Calculated properties

Task: estimate the PBEsol result for ordered C-for-Si substitution (1 per 32 Si sites) in Si (Fd-3m) (Si31C (I-43m), uncharged cell, stretched in the [111] direction with all other strains free to relax).
Answer: true stress at 13.8% tensile strain 19.1 GPa and true stress at 14.4% tensile strain 19.3 GPa

Task: estimate the PBEsol result for AlN (aluminum nitride) (P6_3mc) (wurtzite-type, uniaxial tensile stress ∥ [2-1-10] added to a fixed isotropic tension of 2 GPa, cell otherwise relaxed, stress and strain taken from the prestressed state).
Answer: true stress at 1% tensile strain 3.06 GPa, true stress at 2.5% tensile strain 7.37 GPa, true stress at 5% tensile strain 13.9 GPa, true stress at 7.5% tensile strain 19.5 GPa, true stress at 10% tensile strain 24.4 GPa and true stress at 12.5% tensile strain 28.4 GPa